## MoNbN2 (No. 44)
MACE-MPA-0 (machine-learned potential) results
remark: without LO-TO splitting
highest zone-center phonon frequency: 584 cm⁻¹

## CdAl2SnO6 (P-3m1), +1.5% biaxial strain in the (0001) plane
r²SCAN+D3(BJ) results
remark: without LO-TO splitting
highest zone-center phonon frequency: 905 cm⁻¹